Al₂Zr₅HfN₂ (Amm2, orthorhombic) by AM05 (remark: doubtful: it includes the strain energy of another functional's geometry) -> energy relative to the composition-weighted average of Hf₃AlN and Zr₃AlN in their Cmcm forms 0.300 meV per atom
Pb₄Ca₂Se₃S₃ (Pmmm, orthorhombic) by LAK -> conduction-band effective mass 0.34 m_e
Al₂GaB₂As₅ (R3m, rhombohedral), (112̄0) surface plane, thickness t = 7.5 Å by GGA-PBEsol -> surface energy σ 0.6 J/m^2
Sc₆Sb₂P (P6̄2m, hexagonal), In substituting for Sb, In doping level: 16.7% by r²SCAN -> electronic DOS in a window of about ±0.4 eV centered on the Fermi energy 1.089 states/eV per atom
Sn₄SiGe₃ (P3m1, trigonal) by MACE-MPA-0 (machine-learned potential) -> energy relative to the composition-weighted average of SnGe and SnSi in their P63/mmc forms 3.652 meV per atom
Al₂Ga₅InP₈ (Pm, monoclinic) by r²SCAN -> a-axis lattice constant 6.758 Å, lattice constant b 3.899 Å, cell length c 12.94 Å
TiFe₃Bi₃PbO₁₂ (P1, triclinic), neutral vacant O site (site 12 of 12), 40-atom host supercell, chemical potentials taken from the elemental phases by vdW-DF-cx (remark: not the ground state; doubtful: it includes the strain energy of another functional's geometry) -> formation enthalpy 3.9 eV
ZnIr₃V₂ (P4/mmm, tetragonal) by HSE -> electronic DOS in a window of about ±0.2 eV centered on the Fermi energy 0.680 states/eV per atom
ZnMnCr₂F₈ (C2/m, monoclinic), neutral vacant F site (next to 1 Cr and 1 Mn), 24-atom host supercell by r²SCAN (remark: not the ground state) -> net spin magnetization integrated over the cell 25 μB, largest local spin magnetic moment μ_spin 4.380 μB
FeTl₂LiF₆ (Fm3̄m, cubic), neutral F interstitial, 30-atom host supercell by HSE -> maximum displacement of a host atom from its unrelaxed position 0.777 Å
Au₄Ca₃Ge₂ (C2/m, monoclinic) by GGA-PBEsol -> Debye temperature derived from elastic moduli 215.8 K
B₄P₃Sb (Amm2, orthorhombic), neutral vacant P site (site 1 of 2), 64-atom host supercell, chemical potentials taken from the elemental phases by GGA-PBEsol -> formation enthalpy 2.0 eV
Sc6Ru5Ag (Immm) by r²SCAN -> formation enthalpy -0.6 eV atom⁻¹
NiTiBaAs₂, film with its surfaces parallel to the (100) planes, thickness ≈ 12 Å by HSE -> computed bandgap 0.6 eV
Cu₆Sr₂As₅ (I4/mmm, tetragonal) by rev-vdW-DF2 -> computed bandgap 0.0 eV
SrPb2F6 (Immm) by HSE -> formation enthalpy -3.0 eV atom⁻¹
ZnAu₈Hf₂ (C2/m, monoclinic), neutral Zn interstitial, 33-atom host supercell by vdW-DF3-opt1 -> electronic DOS in a window of about ±0.4 eV centered on the Fermi energy 0.354 states/eV per atom
Ir4Co, (0001) film, about 11 Å thick ({111} on the underlying cubic axes), with Rh for the outermost Ir by MS1 -> net magnetization 0.4 μB per atom
W2Mo, (101) film, about 12 Å thick ({310} on the underlying cubic axes) by optB86b-vdW -> E_vac − E_F 4.3 eV
InRh₂Y₃ (P4/mmm, tetragonal) by r²SCAN -> a-axis lattice constant 3.400 Å, cell length c 11.56 Å, theoretical density 7.298 g/cm^3, nearest-neighbor distance averaged over all atoms 3.015 Å, min. internuclear distance 2.941 Å
RbCsH₂BrCl₃ (C2, monoclinic) by HSE -> Debye temperature derived from elastic moduli 135.0 K
GaZnAg₆ (P4/mmm, tetragonal) by r²SCAN -> a-axis lattice constant 4.107 Å, cell length c 7.918 Å
IrRh2Co4 (C2/m) by GGA-PBEsol -> formation enthalpy 0.1 eV atom⁻¹
SnNb₃S₆ (P6₃22, hexagonal), neutral Nb interstitial, 40-atom host supercell by GGA-PBEsol -> electronic DOS in a window of about ±0.4 eV centered on the Fermi energy 0.306 states/eV per atom
Ag₃Hf (P4/nmm, tetragonal), (100) surface plane, thickness t = 4.8 Å by SG4 (remark: doubtful: it includes the strain energy of another functional's geometry) -> surface energy σ 1.5 J/m^2
La₄SSe₅ (Immm, orthorhombic), (100) surface plane, thickness t = 6.5 Å by GGA-PBEsol -> computed bandgap 0.0 eV
PdCaSi (P2₁/c, monoclinic), Pt substituting for Pd, 1/8 substitution by PET-OMat-S (machine-learned potential) -> substitution energy -0.5 eV
Sn₂In₃Mg (Cmmm, orthorhombic), (010) surface plane, thickness t = 14.3 Å by optB88-vdW (remark: doubtful: it includes the strain energy of another functional's geometry) -> surface energy σ 0.4 J/m^2
TiNbNi2Zn2 (P-3m1), (11-20) surface, 8.5 Å film by r²SCAN -> surface energy σ 2.3 J/m^2
HgP2 (Cm), Sb substituting for P (site 2 of 2), 1 in 24 by HISS -> computed widest gap in the density of states around E_F 0.779 eV, computed highest occupied to lowest unoccupied eigenvalue gap 0.779 eV
Fe8Ga (I4/mmm), (110) surface, 11.9 Å film by BEEF-vdW -> computed bandgap 0.0 eV
Zn₅MgS₅Se (Pm, monoclinic), neutral vacant S site (site 2 of 5), 24-atom host supercell, chemical potentials taken from the elemental phases by r²SCAN -> formation enthalpy 4.2 eV